{"formula": "NH2TeF5", "sg": "P21", "xc": "r2SCAN+D4", "formation energy [eV/atom]": -1.52}
{"formula": "Bi2PdCs2", "sg": "Cmcm, #63", "xc": "DFT-PBE", "magnetic moment [μB/atom]": 0.00}
{"formula": "CsCr2OS2", "sg": "Pmma", "xc": "DFT-r2SCAN", "magnetic moment [μB/atom]": 0.00}
{"formula": "CoNaS2", "sg": "I-42d, #122", "xc": "DFT-r2SCAN", "formation energy [eV/atom]": -0.71}
{"formula": "VCrO3", "sg": "P2/c, #13", "xc": "r2SCAN+U", "magnetic moment [μB/atom]": 0.00}
{"formula": "Zn3K4Sb3", "sg": "R3m, #160", "xc": "r2SCAN+rVV10", "shear modulus [GPa]": 10.8, "Young's modulus [GPa]": 27.9}
{"formula": "Li2Os3B2", "sg": "Pbam", "xc": "DFT-PBE", "shear modulus [GPa]": 95, "Young's modulus [GPa]": 247}
{"formula": "LiCoC2O6", "sg": "P-31c, #163", "xc": "DFT-r2SCAN", "density [g/cm³]": 3.55, "energy above competing phases [meV/atom]": 15, "cohesive energy [eV/atom]": 5.41}
{"formula": "TiRaO3", "sg": "R3m, #160", "xc": "DD-r2SCANH with spin-orbit coupling", "theoretical band gap [eV]": 5.07}
{"formula": "AcNaCl4", "sg": "I4_1/a, #88", "xc": "DFT-PBE", "volume [Å³/atom]": 29.5}
{"formula": "SnAlSr", "sg": "P-6m2, #187", "xc": "DFT-r2SCAN", "volume [Å³/atom]": 29.3}
{"formula": "MgKBrCl2", "sg": "P4/mmm, #123", "xc": "DFT-r2SCAN", "density [g/cm³]": 2.70, "energy above competing phases [meV/atom]": 37}